Calculated properties

ωB97X-D3(BJ) run on gaseous Mg(NEtMe)2⁺, doublet, cation of: bis(ethylmethylamido)magnesium finished: shortest Mg-N distance (center to ligand) = 1.862 Å, longest Mg-N distance (center to ligand) = 2.060 Å, N-Mg-N angle = 174 degrees